DFT results

Formula & Symmetry & System & Functional & Remark & Mean electron effective mass [m_e] \\
\hline
GeSi2O6 & C2 & +1% biaxial strain in the (001) plane & GGA-PBE & - & 0.56 \\
ZrSSe & - & sheet, +3% biaxial strain in its plane & GLLB-SC & - & 0.61 \\
aluminum chloride & #12 & under 2 GPa & r2SCAN meta-GGA & - & 0.82 \\
ordered Ba$_{0.5}$Sr$_{0.5}$HfO$_3$ & P4/mmm & - & GLLB-SC & - & 0.57 \\
Hf3ZrO8 & P-1 & - & WC & - & 0.88 \\
Bi$_2$Sb$_4$Se$_6$Te$_3$ & - & sheet, +2.4% biaxial strain in its plane & GGA-PBEsol & - & 0.09 \\
zirconium dioxide (ZrO$_2$) & P4$_2$/nmc & -1.5% biaxial strain in the (100) plane & RPBE & - & 0.81 \\
Li$_2$PbNb$_2$O$_7$ & I4/mmm & - & DFT-LDA & - & 0.42 \\
InB$_5$Al$_2$N$_8$ & I$\bar{4}$m2 & - & GGA-PBE & - & 0.49 \\
HfSiC$_2$ & R3m & +0.5% uniaxial strain along [1-100] & GGA-PBE & doubtful & 0.47 \\
GeSSe & - & sheet, on the lattice of SnSSe & DFT-LDA & - & 0.33 \\
ordered ZnS$_{0.5}$Se$_{0.5}$ & P$\bar{4}$m2 & +1.5% biaxial strain in the (110) plane & GGA-PBE & - & 0.12 \\
zirconium tetrachloride (ZrCl$_4$) & P2/c & -4.5% uniaxial strain along [010], other dimensions held & PBE+D3(BJ) & doubtful & 2.81 \\
ScInO$_3$ & R3c & at 3 GPa & GGA-PBEsol & - & 0.39 \\
thallium(III) arsenate (TlAsO$_4$) & I$\bar{4}$ & - & DFT-LDA & doubtful: it relaxed to a cell whose proportions differ from the given one's by over 8% & 0.48 \\
ZrGe$_3$Si$_2$N$_8$ & Pm & - & GGA-PBE & - & 0.40 \\
ordered Ge$_{1.5}$Si$_{1.5}$N$_4$ & Pm & +1.5% biaxial strain in the (100) plane, other dimensions held & GGA-PBEsol & - & 0.36 \\
Ca$_2$BiTaO$_6$ & I4/m & - & GGA-PBE & - & 0.59 \\
ordered Zr$_{0.5}$Ti$_{0.5}$S$_2$ & P4/nbm & - & r2SCAN meta-GGA & - & 0.77 \\
ordered CaZr$_{0.5}$Ti$_{0.5}$O$_3$ & P4/mmm & - & GGA-PBE & - & 0.62 \\
GaNbC$_2$ & P6$_3$mc & - & GGA-PBEsol & doubtful: the gap is so narrow that the bands may be inverted & 0.41 \\
ordered ScGa$_{0.5}$Al$_{0.5}$O$_3$ & P$\bar{6}$m2 & - & optB88-vdW & - & 0.58 \\
titanium orthosilicate (TiSiO$_4$) & P2 & - & revPBE & doubtful & 5.46 \\
PbGe2C3 & P3m1 & - & GGA-PBE & - & 0.13 \\